Simulation summary

breaking of the Si-O bond in a cluster model of SiO₂, SiF₃-OSiH₃, on reaction with H₂F₃⁻ in the aqueous phase, microsolvated by 3 extra waters, 1 mol/L etchant, associative route; ωB97M-V/C-PCM//B3LYP-D4 (remark: this method missed its lab check); Gibbs free energy barrier at 25 °C (largest rise from the reactants or any preceding minimum) 34.3 kJ/mol; log₁₀(k_TST/s⁻¹) per bond (25 °C, [etchant] = 1 M) 6.8
aqueous-phase Si–N bond breaking by HF in silicon nitride modeled by the Si(NH₂)₂F-NHSiH₃ cluster, 1 further explicit water, etchant at 1 mol/L, an alternative to the lowest path found, associative path; r2SCAN-D4/SMD//B3LYP-D4 (remark: this method missed its lab check; ωB97M-V's Si-N barriers are far below those from measured etch rates); Gibbs free energy barrier at 25 °C (largest rise from the reactants or any preceding minimum) 85.6 kJ/mol
the aqueous cleavage of the Si-N bond of Si(OSiH3)2(OH)-NHSiH3 (a cluster model of silicon oxynitride) by water (helped by H3PO4), 3 further explicit waters, etchant at 1 mol/L, associative path; ωB97M-V/SMD//B3LYP-D4 (remark: this method missed its lab check; ωB97M-V's Si-N barriers are far below those from measured etch rates); Gibbs free energy barrier at 25 °C (largest rise from the reactants or any preceding minimum) 58.1 kJ/mol; log₁₀(k_TST/s⁻¹) per bond (25 °C, [etchant] = 1 M) 2.6; log k2 (Eyring, per bond, k2 in M⁻¹ s⁻¹, 25 °C, infinite dilution) 2.6
the aqueous cleavage of the Y-O bond of Y(OH)F(H2O)-OY(OH)2(H2O) (a cluster model of Y2O3) by HF, 3 further explicit waters, etchant at 1 mol/L, an alternative to the lowest path found, a path on which the metal first binds the new group; PBE0-D3(BJ)/SMD//B3LYP-D4 (remark: this method missed its lab check; the metal has fewer neighbors than in many solids, so may react far more easily than its film; the metal may hold too few waters; ωB97M-V's barriers on metals are below measured ones; forms with a further bridge, which can be much lower, were left out); Gibbs free energy barrier at 25 °C (largest rise from the reactants or any preceding minimum) 45.1 kJ/mol